Crystal, Space group, Case, Theory, Volume [Å³/atom]
NbV3, "P4/nmm, no. 129", -, SevenNet-l3i5 (machine-learned potential), 14.4
Hf3Ru2Ni, "I4/mmm, no. 139", I4/mmm order with 56% unlike pairs, r2SCAN, 16.6